## cubic SrVO3 (#221)
LDA results
remark: doubtful
maximum local spin moment: 0.113 Bohr magnetons

## VMnSi3 (Cmcm)
PBE results
maximum local spin moment: 2.380 Bohr magnetons

## Rb4FeBi2 (#194)
PBE results
maximum local spin moment: 3.120 Bohr magnetons

## BaMn8P4 (#12)
PBE results
maximum local spin moment: 2.570 Bohr magnetons

## TiVO4 (#119), -2.4% [001] uniaxial strain
PBE results
maximum local spin moment: 0.961 Bohr magnetons
ΔE vs. the undeformed cell: 2.031 meV per atom
longitudinal stress in uniaxial tension (+) or compression (−): -2.371 GPa

## CeNO4 (#63), uniaxially strained by +3% along [100], zero transverse strain
PBE results
maximum local spin moment: 0.581 Bohr magnetons
ΔE vs. the undeformed cell: 2.390 meV per atom
longitudinal stress in uniaxial tension (+) or compression (−): 1.831 GPa

## Li2CuCoO3 (#136)
r2SCAN results
maximum local spin moment: 1.480 Bohr magnetons

## LiNbO3-type MnSnO3
PBEsol results
maximum local spin moment: 4.236 Bohr magnetons